Simulation summary

formula & space group & case & theory & remark & result \\
\hline
NbMo & P4/nmm & - & PET-OMAD-S (machine-learned potential) & - & compression modulus 200 GPa \\
CdSnWO6 & P42nm, tetragonal & neutral missing cadmium atom (V_Cd), 36-atom supercell & LDA & doubtful: the moment doesn't fit the electron count, so bands are partly filled on this k-mesh & cell spin magnetic moment 1.798 Bohr magnetons; maximum local spin moment 0.319 Bohr magnetons \\
YAuO2 & P63/mmc, hexagonal & neutral interstitial oxygen (O_i), 32-atom cell, chemical potentials of the pure elements & r2SCAN & - & formation energy E_f 0.06 eV \\
Al4P2AsSb(11-20) & P3m1, trigonal & d_slab = 6.0 Å & r2SCAN & - & surface formation energy 0.75 J/m2 \\
SrAg2GeS4 & Pmn21, orthorhombic & - & PBEsol & - & CBM effective mass 0.20 m_e \\
Sr2Ag4ZnSn3 & P-4m2, tetragonal & neutral missing silver atom (V_Ag) (site 2 of 3), 30-atom cell, chemical potentials of the pure elements & optB88-vdW & doubtful: it includes the strain energy of another functional's geometry & formation energy E_f 0.26 eV \\
TiW4(110) & I4/m, tetragonal & d_slab = 5.0 Å & PET-MAD-S 1.6 (machine-learned potential) & - & surface formation energy 4.10 J/m2 \\
Ca3STe2 & P-3m1, trigonal & - & HSE06 & - & volume 29.2 Å³/atom \\